{"compound": "ordered MoS0.5Te1.5", "space_group": "Pmn21, #31", "system": "isolated sheet, 2 ML", "method": "HSE06", "remark": "doubtful", "electron affinity [eV]": 3.56}